Simulation summary

Within DFT (r2SCAN), Al$_{9}$Cu$_{2}$Sr (P6/mmm, no. 191) is found to have a ρ of 3.487 g cm⁻³, a mean distance to the closest neighbouring atom of 2.559 angstrom, a unit cell dimension a of 8.017 angstrom, a unit cell dimension c of 3.915 angstrom and an average distance from the Cu site to its 9 nearest neighbors of 2.509 angstrom.
Within RS-DDH, Mg3HgO4 (Imm2) is found to have a calculated E$_{g}$^dir of 3.033 eV.
Within PET-MAD-S 1.6 (machine-learned potential), AlGaB$_{2}$P$_{4}$ (Amm2, no. 38) (-3% biaxial strain in the (001) plane, other dimensions held) is found to have an energy relative to the unstrained structure of 23.59 meV per atom and an average of the two in-plane principal stresses (tension taken as positive) of -8.630 GPa.
Within DFT-PBEsol, SnAg$_{2}$Ni$_{2}$Sb (P4mm, no. 99) is found to have a V/N of 17 A^3/atom.
SrPb4SeS4 (Imm2) was studied in DFT (r2SCAN), where its E$_{f}$ equals -1.0 eV/atom.
Within hybrid DFT (HSE06), In$_{3}$Nb$_{2}$HfTi$_{6}$ (Cmmm, no. 65) (+2.4% biaxial strain in the (001) plane) is found to have a V/N of 19 A^3/atom.
Zn$_{6}$MgSe$_{6}$Te (R3m, no. 160) (on the lattice of MgCd6Se6Te) was studied in hybrid DFT (HSE06), where its calculated energy gap equals 0.9 eV.
InAgMg$_{2}$Se$_{4}$ (I-42m, no. 121) was studied in LAK, where its electron effective mass equals 0.19 m0.